{"formula": "orthorhombic CuK7O4", "sg": "No. 44", "xc": "MACE-MPA-0 (machine-learned potential)", "remark": "doubtful: it relaxed to a cell whose proportions differ from the given one's by over 8%", "heat of formation [eV atom⁻¹]": -0.99}
{"formula": "orthorhombic ordered Cs0.5K1.5S", "sg": "No. 69", "xc": "DFT (PBEsol)", "heat of formation [eV atom⁻¹]": -1.06}
{"formula": "tetragonal Ni2PdRhGe2", "sg": "No. 99", "xc": "OFR2", "remark": "doubtful: it includes the strain energy of another functional's geometry", "heat of formation [eV atom⁻¹]": -0.43}
{"formula": "Ti3Sn", "sg": "Pm-3m", "xc": "RPA@r²SCAN", "heat of formation [eV atom⁻¹]": -0.32}
{"formula": "tetragonal Pd5MnSi", "sg": "No. 123", "xc": "DFT (PBEsol)", "heat of formation [eV atom⁻¹]": -0.45}
{"formula": "Cu2C2N2SeS", "sg": "Pm", "xc": "RPA@r²SCAN", "remark": "doubtful: it includes the strain energy of another functional's geometry", "heat of formation [eV atom⁻¹]": 0.21}
{"formula": "triclinic C6H5BrN2", "sg": "No. 2", "xc": "r²SCAN+D4", "heat of formation [eV atom⁻¹]": -0.06}
{"formula": "rhombohedral AlGa2B2Sb5", "sg": "No. 160", "xc": "DFT (r2SCAN)", "heat of formation [eV atom⁻¹]": 0.15}